Mg6FePd5In2 in C2/m, middle pair / SOGGA / density of states within about 0.4 eV of the Fermi level 0.522 states/eV per atom / spin polarisation near the Fermi level -30.07 % / net spin moment of the cell 4.164 μB / largest spin moment on one atom 2.304 μB
epsilon-FeSi in P2₁3, #198, Sc_Fe, sublattice concentration 1/32 / r2SCAN+rVV10 (remark: doubtful: the moment doesn't fit the electron count, so bands are partly filled on this k-mesh) / net spin moment of the cell 28.5 μB / largest spin moment on one atom 1.858 μB
Ca6Pt5Ag, (010) film, about 7 Å thick ({110} on the underlying cubic axes), with Sr for the outermost Ca / MVS (remark: doubtful) / work function 2.46 eV
Heusler GdCu₂In(110) surface, film thickness 7.0 Å / DFT (PBEsol) / density of states within about 0.2 eV of the Fermi level 0.730 states/eV per atom / spin polarisation near the Fermi level -14.40 % / largest spin moment on one atom 7.011 μB
MAX-phase V₂GaC(101̄0) surface, film thickness 5.0 Å / rev-vdW-DF2 (remark: doubtful: it includes the strain energy of another functional's geometry) / surface energy 2.87 J/m²
TaW₃Mo₄ in Pmmm, #47, substitutional vanadium on the molybdenum site (next to 8 W), sublattice concentration 1/16 / hybrid DFT (HSE06) / density of states within about 0.4 eV of the Fermi level 0.370 states/eV per atom
Sr2AgGa in P4/mmm / AM05 / density of states within about 0.2 eV of the Fermi level 0.703 states/eV per atom
FeCo₂Ni₂(112̄0) surface in R3m, #160, film thickness 3.7 Å / DFT (LDA) / density of states within about 0.2 eV of the Fermi level 1.579 states/eV per atom / largest spin moment on one atom 2.994 μB